{"compound": "cubic silver selenide (AgSe)", "space_group": "F-43m, #216", "method": "PBE", "a [Å]": 5.964, "D_calc [g/cm3]": 5.849, "mean nearest-neighbour distance [Å]": 2.583, "shortest nearest-neighbor distance [Å]": 2.583}
{"compound": "SnSiGe2", "space_group": "R3m", "system": "neutral O interstitial, 32-atom cell, from the pure elements", "method": "SevenNet-l3i5 (machine-learned potential)", "energy of formation [eV]": -2.0}
{"compound": "orthorhombic TiGeSi", "space_group": "Fdd2, #43", "system": "(100) facet, 3.7 Å film", "method": "PBE", "density of states within about 0.2 eV of the Fermi energy [states/eV per atom]": 0.616}
{"compound": "TiIrO4", "space_group": "Cmmm", "system": "(010) surface, 6.5 Å film", "method": "PBEsol", "mean nearest-neighbour distance [Å]": 1.905, "height difference between the highest and lowest nuclei in the film [Å]": 5.881, "shortest nearest-neighbor distance [Å]": 1.813}